Computed values

* gaseous SiMe3(OAc), name: (acetato)trimethylsilane: G0W0@ωB97X-D3(BJ)//ωB97X-D3(BJ) binding energy of occupied level 7 counted down from the HOMO, degenerate levels counted once 13.9 eV, binding energy of occupied level 8 counted down from the HOMO, degenerate levels counted once 14.2 eV, binding energy of occupied level 9 counted down from the HOMO, degenerate levels counted once 14.3 eV, binding energy of occupied level 10 counted down from the HOMO, degenerate levels counted once 14.6 eV, binding energy of occupied level 11 counted down from the HOMO, degenerate levels counted once 14.6 eV, binding energy of occupied level 12 counted down from the HOMO, degenerate levels counted once 15.2 eV
* bixbyite diindium trioxide (space group Ia-3), Zn replacing In, C2-symmetric In site, neutral, 1 unpaired electron: r2SCAN shortest Zn–O distance around Zn (×2) 2.03 Å, zinc–oxygen separation for the 3rd to 4th closest neighbouring oxygen atoms 2.16 Å, Zn–O distance (5th to 6th nearest O atoms) 2.22 Å
* indium monophosphide (InP), Na replacing In, charge -1, spin 1/2, about C3v symmetry, nucleus: P with 3 In at 2.55 to 2.56 Å and 1 Na at 2.79 Å, with the most spin: r2SCAN on HSE06 geometries (remark: the isotropic part lacks core polarization) ³¹P isotropic hyperfine interaction a<sub>iso</sub> 201 MHz, anisotropic part of the ³¹P hyperfine tensor, (A∥ − a<sub>iso</sub>)/2 193 MHz
* surface reaction MoO<sub>2</sub>Br<sub>2</sub>_ad → MoOBr<sub>2</sub>_ad + O_ad on Si-terminated MoSi<sub>2</sub>(112) (tetragonal phase) in the presence of 7.3 coadsorbed H per nm², 1.24 nm² cell: harmonic transition-state theory on optB88-vdW//rev-vdW-DF2 (remark: the same calculation in rev-vdW-DF2 missed its lab check on clean surfaces' barriers; the surface itself rearranges; the layer rearranges into a higher form than its reference, and a lower one may exist; may be too fast, as any rise to the separated fragments isn't counted) log10 k<sub>f</sub>(200 °C) in s⁻¹ 6.7, log10 k<sub>f</sub>(300 °C) in s⁻¹ 7.9, log10 k<sub>f</sub>(400 °C) in s⁻¹ 8.7, log10(s<sub>r</sub>) at 300 °C, with s<sub>r</sub> the reactive sticking coefficient without blocking by the layer 0.0
* MoN (space group Pnma), B trapped at a vacancy of Mo, B next to 3 N: r2SCAN minimum B-N distance 1.49 Å, off-center displacement of B from the vacancy at the nearest ideal Mo site 0.91 Å
* pristine Ni(111), ordered monolayer of the phosphonic acid C18H39O3P (R-PO(OH)2 → RPO3H* + ½ H2, R = octadecyl): r2SCAN+rVV10 on rev-vdW-DF2 geometries (remark: this kind of calculation missed its lab check) packing density with the lowest energy per molecule among 3.21, 3.85 and 4.81 3.21 molecules/nm²
* decomposition of CCHCHCHC* to CCHCHCC* + H* on the Al/Co termination of CoAl(110) in the presence of preadsorbed aluminum (13.2 atoms/nm²), 0.91 nm² cell: optB88-vdW//rev-vdW-DF2 (remark: not checked against measurements; the surface itself rearranges) Δ<sub>r</sub>E for separately adsorbed species 0.31 eV
* Ag interstitial in amorphous SiBCN with an H content of 8%, charge +1, mean over cells: r2SCAN (remark: the glass is a bond-switching model; the guest binds to a flaw of the glass in some cells) Bader charge on the silver (Ag) atom before migration 0.50 e, total spin moment at the initial state (IS) of the hop 0.0 μB, minimum Ag–neighbour separation at the beginning of the migration path 2.24 Å, glass strain energy at the initial minimum of the migration path -0.33 eV